Calculated properties

With DFT-r2SCAN, we obtain for hexagonal Al54Co12La5 (P6/mmm) a volume of 17.3 Å³ per atom.